DFT results

| crystal | case | method | phonon frequency at which cumulative κ_lat reaches 50% of the total [cm⁻¹] | phonon frequency at which cumulative κ_lat reaches 90% of the total [cm⁻¹] |
|---|---|---|---|---|
| laihunite (Fe3Si2O8) | at 600 kelvin | r2SCAN+U | 76 | 202 |